Calculated properties

beta-W-type InNb3, Re_In, 1 in 8; GGA-PBEsol (remark: doubtful); substitutional energy: -1.0 eV